DFT results

Calculations on rutile-structured TiO$_2$ with 1 barium substituted for titanium and 1 missing oxygen atom per 12 formula units (space group P1, lowest-energy configuration sampled, fully relaxed at zero pressure, a ≤ b in the parent rutile frame) with PBEsol on r2SCAN+rVV10 geometries (remark: not checked against measurements; the rutile cell is probably only metastable; the rutile cell is partly reconstructed; the rutile cell can't hold a distortion that may lower it) yield an average barium Born charge along a of 3.26 e, a mean Born effective charge Z*$_{bb}$ of Ba of 3.22 e, an average Born effective charge of Ba along the c axis of 3.01 e, an average titanium Born charge along a of 5.35 e, a mean Born effective charge Z*$_{bb}$ of Ti of 5.47 e and an average Born effective charge of Ti along the c axis of 6.43 e. Calculations on perovskite BaZrO3 ((001) film at 0% biaxial strain, space group I4/mcm, pseudocubic axes a ≤ b) with PBEsol on r2SCAN+rVV10 geometries (remark: not checked against measurements; its symmetry isn't settled) yield an average barium Born charge along a of 2.74 e, a mean Born effective charge Z*$_{bb}$ of Ba of 2.74 e, an average Born effective charge of Ba along the c axis of 2.76 e, an average zirconium Born charge along a of 6.10 e, a mean Born effective charge Z*$_{bb}$ of Zr of 6.10 e and an average Born effective charge of Zr along the c axis of 6.11 e.